Computed values

[HSE06] Mg3CdO4 [Cmmm]: K_0 = 159 GPa
[HSE06] orthorhombic TaMoIrRh [Pmmm, #47], in the unit cell of WMoIrRh: K_0 = 351 GPa
[SevenNet-l3i5 (machine-learned potential)] AgSbS [Pnma]: K_0 = 43 GPa
[PET-OMAD-S (machine-learned potential)] TlRhS2 [R3m]: K_0 = 68 GPa
[r2SCAN] trigonal HfTaNb [P3m1, #156]: K_0 = 153 GPa
[HSE06] cubic Cs₂TlAlCl₆ [Fm-3m, #225]: K_0 = 20 GPa
[PBEsol] In4MnPd5 [P4/mmm] (remark: not the ground state): K_0 = 142 GPa
[MACE-MPA-0 (machine-learned potential)] rhombohedral Ti₂InN [R-3m, #166]: K_0 = 138 GPa
[r2SCAN] tetragonal Nb₂MnFeIr₂Al₂ [P-4m2, #115]: K_0 = 228 GPa
[PBEsol] trigonal ScGaAlN₃ [P3m1, #156]: K_0 = 231 GPa
[MACE-MPA-0 (machine-learned potential)] tetragonal Hf₃Fe [P4/mmm, #123]: K_0 = 108 GPa
[PET-OMat-S (machine-learned potential)] La2FeCuGe2 [P-6m2]: K_0 = 68 GPa